Calculated properties

RPBE//rev-vdW-DF2 run on *N2H4 → *NH2NH + *H on Rh(211) predosed with chlorine to 5.6 atoms nm⁻², periodic surface cell of 1.07 square nanometres (remark: the layer rearranges into a higher form than its reference, and a lower one may exist) finished: activation barrier relative to the adsorbed reactant = 1.40 eV, reverse Ea relative to isolated adsorbed products = 0.89 eV, ΔEa,app (covered − clean), with gas-phase reference states = 0.47 eV
RPBE//rev-vdW-DF2 run on the reaction RuO(cymene)* → RuO* + cymene* on Ru(10-11), cymene: p-cymene (remark: an adsorbate's ring lies on the surface, and has nearly left its metal; the barrier may be far too high, as the path may not begin at the reactant's lowest pose) finished: activation barrier relative to the adsorbed reactant = 0.74 eV
RPBE//rev-vdW-DF2 run on MoO2Br2* dissociation to MoOBr2* + O* on NH/Mo(110) with 10.7 NH species/nm², periodic surface cell of 1.12 square nanometres (remark: the layer rearranges into a higher form than its reference, and a lower one may exist; the barrier may be far too high, as the path may not begin at the reactant's lowest pose) finished: activation barrier relative to the adsorbed reactant = 1.28 eV
r2SCAN+rVV10//rev-vdW-DF2 run on the reaction CH3* → CH2* + H* on Ir(211) precovered with 8.2 CH3 per nm², 1.09 nm² cell (remark: the same calculation in rev-vdW-DF2 missed its lab check on clean surfaces' barriers; the barrier may be too high, as the path starts above the reactants' lowest state) finished: activation barrier relative to the adsorbed reactant = 0.46 eV, ΔEa,app (covered − clean), with gas-phase reference states = 1.66 eV